formula, space group, case, functional, remark, isotropic ²⁹Si hyperfine coupling a [MHz], axial ²⁹Si hyperfine coupling b (A∥ = a + 2b) [MHz]
diamond cubic Si, Fd-3m, "substitutional technetium, charge 0, spin 1/2, about D2d symmetry, nucleus: Si with 4 Si at 2.36 Å, 7.69 Å from the atom with the most spin, mean of 4 alike", r2SCAN on HSE06 geometries, the isotropic part lacks core polarization, -1.74, -0.34